Computed values

When the SrMgCoF6(10-12) surface in P-31c (top layer 2 F, then 2 F and MgCo, from the bulk band edges) is calculated with HSE, the ionisation energy is 7.18 eV.
When the α-potassium bifluoride(100) surface in I4/mcm (top layer F, then KH, from the bulk band edges) is calculated with r²SCAN, the ionisation energy is 8.71 eV.